DFT results

[SCAN] ordered CsAuI0.75Br2.25 (space group Amm2) (remark: doubtful: it includes the strain energy of another functional's geometry): energy of mixing from CsAuBr3 and CsAuI3 in the I4/mmm structure = -4.493 meV/atom
[SCAN] ordered CsAuI1.75Br1.25 (space group Cmm2) (remark: doubtful: it includes the strain energy of another functional's geometry): energy of mixing from CsAuBr3 and CsAuI3 in the I4/mmm structure = 0.419 meV/atom